1. Mo2B(101)/Ta2O5(100) contact: r2SCAN+rVV10 with HSE06 band edges (remark: this method failed a lab check: a barrier's change between two metals on one substrate) electron barrier 0.85 eV, hole barrier 3.84 eV
2. ErPt2 contact on diamond(001): r2SCAN with HSE06 band edges (remark: this method failed its lab check; 4f levels left out) electron barrier 4.13 eV, hole barrier 1.17 eV
3. Nb4AlC3(0001)/Sb2Se3(100) contact: r2SCAN+rVV10 with HSE06 band edges (remark: this method failed a lab check: a barrier's change between two metals on one substrate) electron barrier 0.60 eV, hole barrier 0.74 eV
4. Al(001) coating on TiO2(101) (anatase type): r2SCAN+rVV10 with HSE06 band edges electron barrier 0.06 eV
5. YZn(110)/BaCu2S2(001) contact: r2SCAN+rVV10 with HSE06 band edges (remark: this method failed a lab check: a barrier's change between two metals on one substrate) electron barrier 0.92 eV, hole barrier 1.11 eV
6. ZrGe2(010)/Bi2TeO5(100) contact: r2SCAN+rVV10 with HSE06 band edges (remark: this method failed a lab check: a barrier's change between two metals on one substrate) electron barrier 0.24 eV, hole barrier 2.84 eV
7. ScSi contact on 4H-SiC(000-1): r2SCAN with HSE06 band edges (remark: this method failed its lab check) electron barrier 1.83 eV, hole barrier 1.31 eV
8. ScAs contact on AlGaSb2(001): r2SCAN with HSE06 band edges (remark: this method failed a lab check: a barrier's change between two contacts on one III–V crystal; this method failed a lab check: a barrier's change between two nitrides or other such compounds on Si or Ge) electron barrier 0.29 eV, hole barrier 0.55 eV
9. Ni3P(110)/tetragonal PbTiO3(100) contact: r2SCAN+rVV10 with HSE06 band edges (remark: this method failed a lab check: a barrier's change between two metals on one substrate) electron barrier 0.99 eV, hole barrier 1.87 eV
10. I4/m Nb5Te4(110) on P42/mnm TiO2(100): r2SCAN+rVV10 with HSE06 band edges (remark: this method failed a lab check: a barrier's change between two metals on one substrate) electron barrier 0.47 eV, hole barrier 2.91 eV
11. Pd(111) coating on rock salt-structured CaO(001): r2SCAN+rVV10 with HSE06 band edges electron barrier 3.16 eV
12. Zr3Te(110)/CdP2(100) contact: r2SCAN+rVV10 with HSE06 band edges (remark: this method failed a lab check: a barrier's change between two metals on one substrate) electron barrier 1.28 eV, hole barrier 0.83 eV
13. Sn on InAlAs2(001): r2SCAN with HSE06 band edges (remark: this method failed a lab check: a barrier's change between two contacts on one III–V crystal; this method failed a lab check: a barrier's change between two nitrides or other such compounds on Si or Ge) electron barrier 0.55 eV, hole barrier 0.81 eV
14. P-62m Pd2Si(11-21) on I-42d AgGaTe2(110): r2SCAN+rVV10 with HSE06 band edges (remark: this method failed a lab check: a barrier's change between two metals on one substrate) electron barrier 0.51 eV, hole barrier 0.55 eV
15. Ge0.9Hf0.1O2 on top of GaN: r2SCAN with hybrid band edges (remark: a learned potential made the glass; this method failed a lab check: barrier for electrons) electron barrier 1.203 eV
16. Au(111)/Ho2O2Se(0001) contact: r2SCAN+rVV10 with HSE06 band edges (remark: this method failed a lab check: a barrier's change between two metals on one substrate; 4f levels left out) electron barrier 2.40 eV, hole barrier 0.57 eV
17. Nb(110) coating on rock salt-structured MgO(001): r2SCAN+rVV10 with HSE06 band edges electron barrier 2.63 eV
18. PtSn4 contact on InAs(110): r2SCAN with HSE06 band edges (remark: this method failed its lab check) electron barrier -0.31 eV, hole barrier 0.56 eV
19. NbSb2(20-1)/zinc-blende BN(110) contact: r2SCAN+rVV10 with HSE06 band edges (remark: this method failed a lab check: a barrier's change between two metals on one substrate) electron barrier 2.93 eV, hole barrier 2.86 eV
20. Mn2Au(001)/SiGe(110) contact: r2SCAN+rVV10 with HSE06 band edges (remark: this method failed a lab check: a barrier's change between two metals on one substrate) electron barrier 0.64 eV, hole barrier 0.37 eV
21. Sb(0001) on SiC(11−20) (4H structure): r2SCAN+rVV10 with HSE06 band edges electron barrier 1.53 eV
22. GdB6 contact on diamond(001): r2SCAN with HSE06 band edges (remark: this method failed its lab check; 4f levels left out) electron barrier 4.54 eV, hole barrier 0.76 eV
23. TaIr contact on AlN(000-1): r2SCAN with HSE06 band edges (remark: this method failed its lab check) electron barrier 2.81 eV, hole barrier 2.80 eV
24. Sc3Si5 contact on Si(001), with N segregated at the interface: r2SCAN with HSE06 band edges (remark: this method failed its lab check) electron barrier 0.09 eV, hole barrier 1.03 eV